fresnoite (TiBa$_2$Si$_2$O$_8$) was studied in DFT-r2SCAN, where its electrons per atom (filled shells, O 2p) equals 5.1 and its band centre from the valence band top (filled shells, O 2p) equals -1.98 eV.

intermetallic Pd$_5$Pt$_2$Ga$_3$ (C2/m) was studied in DFT-r2SCAN, where its electrons per atom (filled shells, Pd 4d) equals 9.3, its band centre from the Fermi level (filled shells, Pd 4d) equals -3.03 eV, its electrons per atom (filled shells, Pt 5d) equals 9.0, its band centre from the Fermi level (filled shells, Pt 5d) equals -3.22 eV, its electrons per atom (filled shells, Ga 4s) equals 1.2 and its band centre from the Fermi level (filled shells, Ga 4s) equals -7.12 eV.

Within DFT-r2SCAN, intermetallic LaIr$_2$Al$_3$ (Cmcm) is found to have an electrons per atom (filled shells, La 5d) of 2.2, a band centre from the Fermi level (filled shells, La 5d) of -2.32 eV, an electrons per atom (filled shells, La 4f) of 0.2, a band centre from the Fermi level (filled shells, La 4f) of -1.73 eV, an electrons per atom (filled shells, Ir 5d) of 8.2 and a band centre from the Fermi level (filled shells, Ir 5d) of -3.05 eV.

Within r2SCAN+rVV10, C$_{24}$H$_{22}$CuN$_4$O$_{10}$S$_2$ (P$\bar{1}$) is found to have an electrons per atom (filled shells, C 2p) of 2.7, a band centre from the valence band top (filled shells, C 2p) of -5.22 eV, an electrons per atom (filled shells, O 2p) of 4.9, a band centre from the valence band top (filled shells, O 2p) of -3.78 eV, an electrons per atom (filled shells, S 3p) of 1.5 and a band centre from the valence band top (filled shells, S 3p) of -7.05 eV.

Within r2SCAN+rVV10, TlNBr (P2$_1$/c) is found to have an electrons per atom (filled shells, Br 4p) of 5.4 and a band centre from the valence band top (filled shells, Br 4p) of -1.50 eV.

intermetallic ZrTiMoRh (P4mm) was studied in DFT-r2SCAN, where its electrons per atom (filled shells, Rh 4d) equals 8.3 and its band centre from the Fermi level (filled shells, Rh 4d) equals -2.97 eV.

Within DFT-r2SCAN, YHf2Co2 (I4/mmm) is found to have an electrons per atom (filled shells, Y 4d) of 2.0, a band centre from the Fermi level (filled shells, Y 4d) of -1.91 eV, an electrons per atom (filled shells, Hf 5d) of 3.2, a band centre from the Fermi level (filled shells, Hf 5d) of -1.83 eV, an electrons per atom (filled shells, Co 3d) of 7.9 and a band centre from the Fermi level (filled shells, Co 3d) of -1.73 eV.

Within DFT-r2SCAN, the rubidium sodium lead fluoride RbNaPbF$_6$ (P312) is found to have an electrons per atom (filled shells, F 2p) of 5.6 and a band centre from the valence band top (filled shells, F 2p) of -0.68 eV.